Crystal, System, Method, Remark, Result
gas-phase reaction VOCl3 + (CH3)2NNH2 → VO(CH3N(CH3)NH)Cl2 + HCl, -, transition-state theory with Eckart tunneling on PBE0-D3(BJ)//ωB97X-D3(BJ), "the same calculation in ωB97M-V missed its lab check on rates; overstated, as the saddle lies below the reactants", decadic logarithm of the reaction rate constant in cm³ per molecule per second at 100 °C in the high-pressure limit -13.8; decadic logarithm of the reaction rate constant in cm³ per molecule per second at 200 °C in the high-pressure limit -14.2; decadic logarithm of the reaction rate constant in cm³ per molecule per second at 300 °C in the high-pressure limit -14.4; decadic logarithm of the reaction rate constant in cm³ per molecule per second at 400 °C in the high-pressure limit -14.6
β-Ga2O3, "Be-Si pair (Be_Ga–Si_Ga), net charge 0, gallium site of coordination number 4, defect symmetry C1", PBEsol at r²SCAN's lattice, -, average distance between the defect Si atom and 4 neighboring O atoms 1.666 Å; average distance between the defect Be atom and 2 neighboring O atoms 1.661 Å
hydroxylated monoclinic HfO2(001) surface (7.6 bridging OH/nm²), "C atom (bonded to 3 H and C; 4.4 Å above the adsorbate-free surface's top heavy atom) of intact adsorbed acetylacetone (enol), adsorbed at a surface density of 0.95 × 10¹⁴ per cm²", PBEsol ΔSCF on r²SCAN+rVV10 geometries, "not checked against measurements; at best metastable, as a reacted form is lower", ΔBE(C 1s) vs. C bonded to 3 H and C in Hacac(g) (heavy neighbor at 1.49 Å) -0.34 eV
amorphous oxide of In and Ga in the atomic ratio 2:1, "O atom (neighbours Ga at 2.07 Å (which has 6 O), In at 2.11 Å (6 O), In at 2.14 Å (6 O), In at 2.42 Å (7 O); 3.67 Å from the defect) at an O vacancy (charge +2; the missing O was bonded to 2 In and 2 Ga; nearest metals In at 1.8 Å, Ga at 2.1 Å, In at 2.2 Å, Ga at 2.6 Å and Ga at 3.4 Å)", HSE06 ΔSCF on r²SCAN geometries, "not checked against measurements; a learned potential made the glass; includes a lasting rearrangement of the glass; without the cell's charged background, about 0.2 eV higher per unit of positive charge", O 1s core-level shift (CLS) from the mean O binding energy in the pristine film -1.03 eV
Pt_Mo defect 1.2 Å beneath the Si-terminated hexagonal MoSi2(10-11) surface, -, BEEF-vdW on rescaled rev-vdW-DF2 geometries, the same calculation in rev-vdW-DF2 missed its lab check on pure metals, "ΔE_sub (Pt from Pt(s), Mo to Mo(s)) 0.14 eV; solute segregation energy (zero at the corresponding site 4.6 Å deep, negative where this site is more stable) -1.20 eV"
gaseous InMe(OAc), name: (acetato)(methyl)indium, binary-encounter-Bethe (BEB) theory on G0W0 levels//ωB97X-D3(BJ), this method missed its lab check, σ_max (total electron-impact ionization) 15.6 Å²
non-crystalline In–Ga–Zn oxide with [In]:[Ga]:[Zn] = 5:1:3, "O atom (bonded to 2 In and 2 Zn; 3.72 Å from the defect) at an O vacancy holding one H (charge +1; as H on metal; the missing O was bonded to 2 In and 2 Zn; nearest metals Zn at 1.9 Å, Zn at 2.0 Å, In at 2.2 Å, In at 2.4 Å and Ga at 3.3 Å)", HSE06 on r²SCAN geometries, such values missed their lab check; a learned potential made the glass, NQCC C_Q for ¹⁷O -1.85 MHz
Si–Ge oxidation by H2O2(aq) in SiGe modeled as the SiH2(GeH3)-GeH3 cluster, "no supplementary explicit waters, 1 mol·L⁻¹ etchant, one-step oxidation pathway", ωB97M-V/SMD//B3LYP-D4, this method missed its lab check; ωB97M-V's barriers for Ge and SiGe are far above those from measured etch rates, gas-phase electronic contribution to the activation free energy at 25 °C 167.7 kJ/mol; implicit-solvent correction to the activation free energy at 25 °C -49.8 kJ/mol; contribution of the zero-point energy change to the free energy of activation at 25 °C 5.3 kJ/mol; ΔH_therm contribution to ΔG‡(25 °C) -0.4 kJ/mol; entropic contribution (−TΔS‡) to the Gibbs free energy of activation at 25 °C 40.8 kJ/mol
wurtzite GaN, "Mn-Zn pair (Mn_Ga–Zn_Ga), charge 0, spin 3/2, about Cs symmetry, nucleus: Zn with 4 N at 2.00 to 2.13 Å, part of the defect, 3.2 Å from the atom with the most spin", DD-PBE0 on HSE06 geometries, the isotropic part lacks core polarization, isotropic part of the zinc-67 hyperfine coupling 3.47 MHz; Zn-67 anisotropic HFCC A_dip (A∥ = A_iso + 2A_dip) -0.06 MHz
Al–P bond cleavage in AlCl2(H2O)-PH2 (a cluster model of AlP) by H3PO4 in aqueous solution, "extra explicit waters: 3, etchant: 1 M, path: new group binds to the metal first", ωB97M-V/C-PCM//B3LYP-D4, "this method missed its lab check; the change with temperature is unreliable; the vibrations don't confirm a saddle; the metal has fewer neighbors than in many solids, so may react far more easily than its film; the metal may hold too few waters; ωB97M-V's barriers on metals are below measured ones", log10 of the pseudo-first-order Eyring rate constant per bond in s⁻¹ at 80 °C and 1 mol/L etchant 5.6; log10 of the pseudo-first-order Eyring rate constant per bond in s⁻¹ at 160 °C and 1 mol/L etchant 6.9
the reaction HfH(NH2)Cl* → HfH(NH2)* + Cl* on Hf/N-terminated HfN(100), -, harmonic transition-state theory on RPBE//rev-vdW-DF2, -, "lg(k_fwd/s⁻¹) at 200 °C 5.0; lg(k_fwd/s⁻¹) at 300 °C 6.4; lg(k_fwd/s⁻¹) at 400 °C 7.3; log10 of the reverse rate constant in s⁻¹ at 300 °C, per site at unit coverages 7.8"
Ge–O bond cleavage in Ge(OH)3-OGe(OH)3 (a cluster model of GeO2) by H3PO4 in aqueous solution, "6 additional explicit waters, etchant concentration 1 mol/L, associative mechanism, alternative to the lowest-energy path located", ωB97M-V/C-PCM//B3LYP-D4, "this method missed its lab check; rough, as a constrained structure stands in for a saddle", "effective activation Gibbs energy at 25 °C (maximum rise above the lowest preceding minimum, reactants included) 66.6 kJ/mol"
Al(CH3)3* ⟶ Al(CH3)2* + CH3* on Al/Rh-terminated RhAl(110) with an F areal density of 11.9 atoms per nm², surface cell area 1.01 nm², optB88-vdW//rev-vdW-DF2, the same calculation in rev-vdW-DF2 missed its lab check on clean surfaces' barriers; the layer has a lower arrangement that the search missed; the saddle has no imaginary mode on a rigid slab; the surface itself rearranges; counts from the reactant's rearranged layer; may include a further rebuilding of the surface; it binds differently on the clean surface; the clean surface's value is doubtful; the top lies below the separated reactants or products, "change in transition-state energy from the clean surface, with both energies relative to the gas -0.46 eV"
alpha-quartz O2Si, "Hf-N pair (Hf_Si–N_O), charge +2, spin 1/2, about C1 symmetry, nucleus: Hf with 5 O at 1.87 to 2.47 Å and 1 N at 2.15 Å, part of the defect, 2.15 Å from the atom with the most spin", HSE06, the isotropic part lacks core polarization, smallest-magnitude principal value of the ¹⁷⁷Hf hyperfine tensor -21.6 MHz; principal component of A(¹⁷⁷Hf) with the second-largest magnitude -26.5 MHz; hafnium-177 hyperfine interaction tensor eigenvalue farthest from zero -27.8 MHz
CH2CHCH + O → CHCHCH + OH reaction with all species adsorbed on Pt(111), -, r²SCAN+rVV10//rev-vdW-DF2, the same calculation in rev-vdW-DF2 missed its lab check, energy barrier measured from the isolated adsorbed reactants 1.45 eV
"TiO2(001) (anatase, hydroxylated, terminal OH at 4.7 nm⁻²)", "O atom (in Cl2HOTi; bonded to H and Ti, and to Ti of the surface) of the adsorbed product of the step O-TiCl3* + H2O → O-TiCl2(OH)* + HCl (earlier: TiCl4 binds at O-H and loses Cl as HCl), adsorbed at a surface density of 0.78 × 10¹⁴ per cm²", PBEsol ΔSCF on r²SCAN+rVV10 geometries, "its lab check passed, but had no case like this; the real surface's full reconstruction is left out; the product may have lower forms", O 1s core-level shift with respect to the substrate line 1.62 eV